Relaxed structures from a DFT study of the gas-phase ligand exchange MoI4 + SiCl4 → MoClI3 + SiCl3I

They can include metastable forms and fragments. Learned potentials proposed many of the starting structures.

The reactants' complex (4 Cl, 4 I, 1 Mo and 1 Si atoms, triplet), relaxed in ωB97X-D3(BJ):
10
pbc="F F F"
Mo -1.392 1.571 1.401
I 1.042 2.255 1.506
I -1.854 -0.274 3.075
I -2.012 0.813 -0.934
I -2.816 3.576 1.998
Cl 1.858 0.317 -1.9
Si 1.404 -1.585 -1.409
Cl 0.803 -1.674 0.515
Cl 3.041 -2.74 -1.645
Cl -0.073 -2.258 -2.608
